DFT results

TiCs₂H₄F₁₀ (P2₁/c) was studied in r2SCAN shifted to the HSE06 gap, where its refractive index n for 589 nm light polarised at 6° to the c axis equals 1.44, its nb(589 nm) equals 1.46 and its principal refractive index at 589 nm (axis close to the bc-plane normal) equals 1.48.
Within r2SCAN+rVV10 shifted to the HSE06 gap, BiLa₂Tl₃Se₆ (C2/m) is found to have a nb(589 nm) of 3.52, a refractive index for 589 nm light polarised at an angle of 42° to the a-axis of 3.54 and a refractive index n for 589 nm light polarised at 24° to the c axis of 3.64.
Within r2SCAN+rVV10 shifted to the HSE06 gap, NpInNaCl₆ (P3̄1c) is found to have a refractive index at 589 nm (E ⊥ c) of 2.23 and a refractive index at 589 nm for light polarized along c of 2.27.
Li₂CeCmMo₄O₁₆ (P4̄) was studied in r2SCAN+U shifted to the HSE06 gap, where its refractive index at 589 nm (E ⊥ c) equals 2.16 and its refractive index at 589 nm for light polarized along c equals 2.10.
Within r2SCAN shifted to the HSE06 gap, VYO₄ (P4/nbm) is found to have a refractive index at 589 nm (E ⊥ c) of 2.21 and a refractive index at 589 nm for light polarized along c of 2.38. In the lab, VYO4 (I41/amd) shows a refractive index of 1.93 (single crystal, in the basal plane) and a refractive index of 2.168 (single crystal, at 1064 nm, along c, 300 K).
Mn₂BaSb₂ (I4/mmm) was studied in r2SCAN+rVV10 shifted to the HSE06 gap, where its refractive index at 589 nm (E ⊥ c) equals 3.82 and its refractive index at 589 nm for light polarized along c equals 4.71.
CeNaTeS (R3m) was studied in r2SCAN+rVV10 shifted to the HSE06 gap, where its refractive index at 589 nm (E ⊥ c) equals 2.51 and its refractive index at 589 nm for light polarized along c equals 2.36.
Bi₂Sr₄S (I4/mmm) was studied in r2SCAN shifted to the HSE06 gap+SOC, where its refractive index at 589 nm (E ⊥ c) equals 3.33 and its refractive index at 589 nm for light polarized along c equals 3.32.
InHS (C2/m) was studied in r2SCAN+rVV10 shifted to the HSE06 gap, where its nb(589 nm) equals 2.39, its refractive index for 589 nm light polarised at an angle of 4° to the a-axis equals 2.41 and its 589 nm index of refraction with vibration direction nearly normal to (001) equals 2.50.
MnRb₂SbF₆ (I4/mmm) was studied in r2SCAN+U shifted to the HSE06 gap, where its refractive index at 589 nm (E ⊥ c) equals 1.69 and its refractive index at 589 nm for light polarized along c equals 1.87.
MgFeRhO4 (P4122) was studied in r2SCAN+U shifted to the HSE06 gap, where its refractive index at 589 nm (E ⊥ c) equals 2.34 and its refractive index at 589 nm for light polarized along c equals 2.35.
Cs5AgPoO2 (P4/mmm) was studied in r2SCAN shifted to the HSE06 gap+SOC, where its refractive index at 589 nm (E ⊥ c) equals 2.08 and its refractive index at 589 nm for light polarized along c equals 2.22.
Within r2SCAN shifted to the HSE06 gap+SOC, Ag₂TlCsBr₄ (I222) is found to have a refractive index along the a axis at 589 nm of 2.11, a nb(589 nm) of 2.08 and a refractive index at 589 nm for light polarized along c of 2.01.
Within r2SCAN+rVV10 shifted to the HSE06 gap, Y₂TeS₂ (Immm) is found to have a refractive index along the a axis at 589 nm of 2.89, a nb(589 nm) of 2.50 and a refractive index at 589 nm for light polarized along c of 2.74.
Within r2SCAN+rVV10 shifted to the HSE06 gap, PdCaCl₆ (P3̄1c) is found to have a refractive index at 589 nm (E ⊥ c) of 2.30 and a refractive index at 589 nm for light polarized along c of 2.35.
NbVO4 (I41/a) was studied in r2SCAN+U shifted to the HSE06 gap, where its refractive index at 589 nm (E ⊥ c) equals 2.58 and its refractive index at 589 nm for light polarized along c equals 2.41.